DFT results

r²SCAN run on TiO₂ (titanium dioxide) (Cmmm, orthorhombic) finished: heat of formation = -3.21 eV/atom [experiment: TiO2 (phase not stated): formation enthalpy -944.7 kJ/mol (298 K)]
GGA-PBEsol run on Mg3Ir2H4 (Cmmm) finished: heat of formation = -0.40 eV/atom
r²SCAN run on In1 Na1 Se1 Te1 (I2₁2₁2₁, orthorhombic) finished: heat of formation = -0.87 eV/atom
r²SCAN run on LiNbO3-type gallium ferrite (R3c, rhombohedral) finished: heat of formation = -1.85 eV/atom
r²SCAN run on lutetium actinium sulfide (LuAcS₃) (Pnma, orthorhombic) finished: heat of formation = -2.45 eV/atom
r2SCAN+rVV10 run on lanthanum tungsten nitride (La₃WN₅) (I4/mcm, tetragonal) finished: heat of formation = -1.50 eV/atom
r2SCAN+rVV10 run on V₂O₅ (vanadium pentoxide) (P4/nmm, tetragonal) finished: heat of formation = -2.50 eV/atom [experiment: V2O5 (Pmmn): formation enthalpy -373 kcal/mol (298 K)]
r²SCAN run on cesium technetium arsenide (CsTc₂As₂) (I4/mmm, tetragonal) finished: heat of formation = -0.37 eV/atom
r²SCAN run on yttrium iridium phosphide (YIrP) (P-6m2, hexagonal) finished: heat of formation = -1.29 eV/atom
r2SCAN+rVV10 run on Al1 Na1 O6 Sr1 W1 (F-43m, cubic) finished: heat of formation = -2.88 eV/atom
r²SCAN run on Sc-Cu-Al compound ScCu₂Al (Fm-3m, cubic) finished: heat of formation = -0.43 eV/atom
r2SCAN+rVV10 run on In1 O5 P1 Ti1 (Pna2₁, orthorhombic) finished: heat of formation = -2.55 eV/atom